DFT results

With PBEsol (partly with r²SCAN force constants) + T-matrix and Boltzmann transport, we obtain for the point defect Hf$_{\mathrm{C}}$ in 4H-carborundum (4H polytype, C(h) site, neutral, Hf relaxed off-site into an interstitial-vacancy-like configuration, defect concentration 1×10²⁰ cm⁻³, directionally averaged) (remark: the same calculation in r2SCAN missed its lab check; from a small supercell, whose images affect the defect strongly; rough, as it relaxed to another structure than r2SCAN's; that move may be an artifact of one k-point; rough, as its distortion may be an artifact of one k-point) a lattice thermal conductivity (T = 300 K, boundary mean free path Λ$_{b}$ = 20 nm) of 20.1 W/m·K, a lattice thermal conductivity (T = 300 K, boundary mean free path Λ$_{b}$ = 100 nm) of 34.7 W/m·K and a lattice thermal conductivity (T = 300 K, boundary mean free path Λ$_{b}$ = 1000 nm) of 45.6 W/m·K. Calculations on the point defect N$_{\mathrm{O}}$ in magnesium monoxide in No. 225 (defect conc. 1E20/cm3, q = +1, 2 unpaired e⁻, excl. free-carrier scattering) with PBEsol (partly with r²SCAN force constants) + T-matrix and Boltzmann transport (remark: the same calculation in r2SCAN missed its lab check on dopants that give free carriers; the defect's scattering is probably a little low; leaves out scattering by the defect's spin or reorientation; sensitive to a small gap between the defect's levels) yield a lattice thermal conductivity (T = 300 K, boundary mean free path Λ$_{b}$ = 20 nm) of 16.4 W/m·K, a lattice thermal conductivity (T = 300 K, boundary mean free path Λ$_{b}$ = 100 nm) of 24.2 W/m·K and a lattice thermal conductivity (T = 300 K, boundary mean free path Λ$_{b}$ = 1000 nm) of 30.1 W/m·K. With PBEsol (partly with r²SCAN force constants) + T-matrix and Boltzmann transport, we obtain for the point defect Mo$_{\mathrm{C}}$ in cubic diamond (carbon) (+1 charge state with 1 unpaired e⁻, excluding scattering by free carriers) (remark: the same calculation in r2SCAN missed its lab check on dopants that give free carriers; leaves out scattering by the defect's spin or reorientation; rough, as it's largely extrapolated to long waves; rough, as its electronic state depends on the k-points; sensitive to a small gap between the defect's levels) a k$_{L}$ (300 K, defect conc. 1e21 cm⁻³) of 54.8 W/m·K. With PBEsol (partly with r²SCAN force constants) + T-matrix and Boltzmann transport, we obtain for the point defect Si$_{\mathrm{As}}$ in cubic gallium monoarsenide (charge state -1, free-carrier scattering neglected) (remark: the same calculation in r2SCAN missed its lab check on dopants that give free carriers; the defect's scattering is probably a little low) a κ$_{L}$ at 300 K with 1 × 10¹⁷ defects/cm³ of 35.9 W/m·K, a lattice thermal conductivity (LTC) with 1 × 10^18 defects/cm^3 at T = 300 K of 35.9 W/m·K, a lattice thermal conductivity at 300 K for a defect concentration of 1 × 10¹⁹ cm⁻³ of 35.3 W/m·K, a lattice thermal conductivity at 300 K for a defect concentration of 1 × 10²⁰ cm⁻³ of 31.2 W/m·K and a k$_{L}$ (300 K, defect conc. 1e21 cm⁻³) of 18.8 W/m·K. With r²SCAN + T-matrix and Boltzmann transport, we obtain for the point defect Gd$_{\mathrm{Ga}}$ in wurtzite gallium mononitride in No. 186 (neutral, defect concentration 1 × 10²⁰ cm⁻³) (remark: this method missed its lab check) a κ$_{L}$ (⊥ c, 300 K) of 97.5 W/m·K and a phonon thermal conductivity parallel to the c-axis at T = 300 K of 95.1 W/m·K. Calculations on the point defect H$_{\mathrm{i}}$ in diamond-cubic germanium in No. 227 (q = -1, defect density 1×10²⁰ cm⁻³, without phonon-carrier scattering) with PBEsol (partly with r²SCAN force constants) + T-matrix and Boltzmann transport (remark: the same calculation in r2SCAN missed its lab check on dopants that give free carriers; from a small supercell, whose images affect the defect strongly; the host's gap nearly or wholly closes in this functional; sensitive to a small gap between the defect's levels) yield a phonon thermal conductivity at 300 K including only the defect's force-constant perturbation and not its mass of 37.3 W/m·K. With r²SCAN + T-matrix and Boltzmann transport, we obtain for the point defect P$_{\mathrm{Hf}}$ in m-hafnium(IV) oxide (+1 charge state, P relaxed off-center, excluding scattering by free carriers, orientationally averaged) (remark: this method missed its lab check on dopants that give free carriers; the defect's scattering is probably a little low; the host's anharmonic force constants fit less well than usual) a κ$_{L}$ at 300 K with 1 × 10¹⁷ defects/cm³ of 13.0 W/m·K, a lattice thermal conductivity (LTC) with 1 × 10^18 defects/cm^3 at T = 300 K of 12.9 W/m·K, a lattice thermal conductivity at 300 K for a defect concentration of 1 × 10¹⁹ cm⁻³ of 12.2 W/m·K, a lattice thermal conductivity at 300 K for a defect concentration of 1 × 10²⁰ cm⁻³ of 8.77 W/m·K and a k$_{L}$ (300 K, defect conc. 1e21 cm⁻³) of 3.98 W/m·K. Calculations on the point defect N$_{\mathrm{i}}$ in zinc-blende GeSi in No. 216 (ordered structure, -1 charge state, defect concentration 1×10²⁰ cm⁻³, electron-phonon scattering neglected) with HSE06 (partly with r²SCAN force constants) + T-matrix and Boltzmann transport (remark: the same calculation in r2SCAN missed its lab check on dopants that give free carriers; from a small supercell, whose images affect the defect strongly; the real, disordered material conducts heat much less well) yield a phonon thermal conductivity at 300 K including only the defect's force-constant perturbation and not its mass of 51.8 W/m·K. Calculations on the point defect Bi$_{\mathrm{P}}$ in zinc-blende indium monophosphide (uncharged) with HSE06 (partly with r²SCAN force constants) + T-matrix and Boltzmann transport (remark: the same calculation in r2SCAN missed its lab check) yield a κ$_{L}$ at 300 K with 1 × 10¹⁷ defects/cm³ of 70.0 W/m·K, a lattice thermal conductivity (LTC) with 1 × 10^18 defects/cm^3 at T = 300 K of 61.7 W/m·K, a lattice thermal conductivity at 300 K for a defect concentration of 1 × 10¹⁹ cm⁻³ of 44.3 W/m·K, a lattice thermal conductivity at 300 K for a defect concentration of 1 × 10²⁰ cm⁻³ of 24.1 W/m·K and a k$_{L}$ (300 K, defect conc. 1e21 cm⁻³) of 9.18 W/m·K. Calculations on a Bi-for-Al substitution in w-aluminium nitride (neutral charge state, isotropic average) with PBEsol (partly with r²SCAN force constants) + T-matrix and Boltzmann transport (remark: the same calculation in r2SCAN missed its lab check) yield a κ$_{L}$ at 300 K with 1 × 10¹⁷ defects/cm³ of 308 W/m·K, a lattice thermal conductivity (LTC) with 1 × 10^18 defects/cm^3 at T = 300 K of 288 W/m·K, a lattice thermal conductivity at 300 K for a defect concentration of 1 × 10¹⁹ cm⁻³ of 218 W/m·K, a lattice thermal conductivity at 300 K for a defect concentration of 1 × 10²⁰ cm⁻³ of 89.3 W/m·K and a k$_{L}$ (300 K, defect conc. 1e21 cm⁻³) of 20.1 W/m·K. Calculations on the point defect Cu$_{\mathrm{i}}$ in cubic boron monoarsenide in No. 216 (q = +1, defect density 1×10²⁰ cm⁻³, without phonon-carrier scattering) with PBEsol (partly with r²SCAN force constants) + T-matrix and Boltzmann transport (remark: the same calculation in r2SCAN missed its lab check on dopants that give free carriers) yield a phonon thermal conductivity at 300 K including only the defect's force-constant perturbation and not its mass of 209 W/m·K. With HSE06 (partly with r²SCAN force constants) + T-matrix and Boltzmann transport, we obtain for the point defect Ta$_{\mathrm{B}}$ in c-boron nitride (q = +2, defect density 1×10²⁰ cm⁻³, without phonon-carrier scattering) (remark: the same calculation in r2SCAN missed its lab check on dopants that give free carriers; the defect's scattering is probably a little low; from a small supercell, whose images affect the defect strongly) a lattice thermal conductivity (T = 300 K, boundary mean free path Λ$_{b}$ = 20 nm) of 55.2 W/m·K, a lattice thermal conductivity (T = 300 K, boundary mean free path Λ$_{b}$ = 100 nm) of 127 W/m·K and a lattice thermal conductivity (T = 300 K, boundary mean free path Λ$_{b}$ = 1000 nm) of 198 W/m·K. Calculations on the point defect C$_{\mathrm{Al}}$ in alpha-aluminum(III) oxide in No. 167 (uncharged, unpaired electrons: 1, C shifted off its ideal site, 1E20 defects per cm³, mean over directions) with PBEsol (partly with r²SCAN force constants) + T-matrix and Boltzmann transport (remark: the same calculation in r2SCAN missed its lab check; leaves out scattering by the defect's spin or reorientation) yield a lattice thermal conductivity κ$_{L}$ at 300 K in the mass-only approximation for defect scattering of 35.7 W/m·K and a lattice thermal conductivity κ$_{L}$ at 300 K including only the force-constant perturbation of the defect of 30.4 W/m·K. With HSE06 (partly with r²SCAN force constants) + T-matrix and Boltzmann transport, we obtain for the point defect F$_{\mathrm{O}}$ in wurtzite zinc monoxide (q = +1, defect density 1×10²⁰ cm⁻³, without phonon-carrier scattering, orientational average) (remark: the same calculation in r2SCAN missed its lab check on dopants that give free carriers; the defect's scattering is probably a little low) a lattice thermal conductivity κ$_{L}$ at 300 K including only the force-constant perturbation of the defect of 44.9 W/m·K. Calculations on the point defect N$_{\mathrm{Si}}$ in diamond cubic elemental silicon (off-centre N configuration with q = -1, phonon–electron scattering omitted) with PBEsol (partly with r²SCAN force constants) + T-matrix and Boltzmann transport (remark: the same calculation in r2SCAN missed its lab check on dopants that give free carriers; rough, as it's largely extrapolated to long waves; from a small supercell, whose images affect the defect strongly; sensitive to a small gap between the defect's levels) yield a k$_{L}$ (300 K, defect conc. 1e21 cm⁻³) of 17.9 W/m·K. Calculations on the point defect Cr$_{\mathrm{B}}$ in c-boron monophosphide (q = +1, 2 unpaired spins, without phonon-carrier scattering) with r²SCAN + T-matrix and Boltzmann transport (remark: this method missed its lab check on dopants that give free carriers; leaves out scattering by the defect's spin or reorientation) yield a κ$_{L}$ at 300 K with 1 × 10¹⁷ defects/cm³ of 467 W/m·K, a lattice thermal conductivity (LTC) with 1 × 10^18 defects/cm^3 at T = 300 K of 432 W/m·K, a lattice thermal conductivity at 300 K for a defect concentration of 1 × 10¹⁹ cm⁻³ of 317 W/m·K, a lattice thermal conductivity at 300 K for a defect concentration of 1 × 10²⁰ cm⁻³ of 149 W/m·K and a k$_{L}$ (300 K, defect conc. 1e21 cm⁻³) of 51.2 W/m·K. With r²SCAN + T-matrix and Boltzmann transport, we obtain for the point defect P$_{\mathrm{Sb}}$ in B3 aluminium antimonide (neutral, defect concentration 1 × 10²⁰ cm⁻³) (remark: this method missed its lab check) a lattice thermal conductivity κ$_{L}$ at 300 K in the mass-only approximation for defect scattering of 33.9 W/m·K and a lattice thermal conductivity κ$_{L}$ at 300 K including only the force-constant perturbation of the defect of 44.9 W/m·K. With HSE06 (partly with r²SCAN force constants) + T-matrix and Boltzmann transport, we obtain for the point defect W$_{\mathrm{In}}$ in IGZO in No. 160 (ordered host, defect charge +3, defect density 1E20/cm³, carrier scattering of phonons omitted, direction-averaged) (remark: the same calculation in r2SCAN missed its lab check on dopants that give free carriers; the change in the bonds probably reaches beyond the atoms calculated; the real, disordered material conducts heat much less well) a lattice thermal conductivity κ$_{L}$ at 300 K in the mass-only approximation for defect scattering of 23.4 W/m·K. Calculations on the point defect Ti$_{\mathrm{Si}}$ in β-trisilicon tetranitride (defect charge q = 0, n$_{def}$ = 1 × 10^20 cm^-3, orientation-averaged) with r²SCAN + T-matrix and Boltzmann transport (remark: this method missed its lab check; this method makes the pure crystal's conductivity far too high) yield a lattice thermal conductivity κ$_{L}$ at 300 K in the mass-only approximation for defect scattering of 169 W/m·K and a lattice thermal conductivity κ$_{L}$ at 300 K including only the force-constant perturbation of the defect of 127 W/m·K. Calculations on the point defect Si$_{\mathrm{Ga}}$ in α-gallium sesquioxide (q = +1, defect density 1×10²⁰ cm⁻³, without phonon-carrier scattering, orientational average) with PBEsol (partly with r²SCAN force constants) + T-matrix and Boltzmann transport (remark: the same calculation in r2SCAN missed its lab check on dopants that give free carriers) yield a lattice thermal conductivity κ$_{L}$ at 300 K in the mass-only approximation for defect scattering of 14.9 W/m·K. Calculations on the point defect N$_{\mathrm{O}}$ in c-diindium trioxide (charge state q = 0, spin S = 1/2, defect density 1×10²⁰ cm⁻³) with r²SCAN + T-matrix and Boltzmann transport (remark: this method missed its lab check; leaves out scattering by the defect's spin or reorientation) yield a lattice thermal conductivity (T = 300 K, boundary mean free path Λ$_{b}$ = 20 nm) of 3.69 W/m·K, a lattice thermal conductivity (T = 300 K, boundary mean free path Λ$_{b}$ = 100 nm) of 6.09 W/m·K and a lattice thermal conductivity (T = 300 K, boundary mean free path Λ$_{b}$ = 1000 nm) of 10.1 W/m·K.